the mean of r2SCAN and BEEF-vdW run on O2 interacting with the -4.5%-strained Re(0001) slab carrying 3/4 ML of chemisorbed oxygen (remark: may be unconverged) finished: work function before O2 arrives = 6.64 eV
BEEF-vdW (Quantum ESPRESSO) run on O2 on O-precovered 1 ML Re/Os(0001) (3/4 ML O, -4.25% strain) (remark: may be unconverged) finished: work function before O2 arrives = 6.60 eV
BEEF-vdW (Quantum ESPRESSO) run on O2 on O-precovered 1 ML Os/Tc(0001) (3/4 ML O, -4.8% strain) (remark: may be unconverged) finished: work function before O2 arrives = 6.39 eV
BEEF-vdW (Quantum ESPRESSO) run on O2 on a monolayer of Os on Ru(0001), with oxygen at 3/4 ML (remark: may be unconverged) finished: work function before O2 arrives = 6.39 eV
the mean of r2SCAN and BEEF-vdW run on O2 on O-precovered 1 ML Os/Ni(111) (3/4 ML O, +7% strain) (remark: may be unconverged) finished: work function before O2 arrives = 6.26 eV
BEEF-vdW (Quantum ESPRESSO) run on O2 on 1 ML Os/Zn(0001) at an oxygen coverage of 3/4 ML (remark: may be unconverged) finished: work function before O2 arrives = 6.41 eV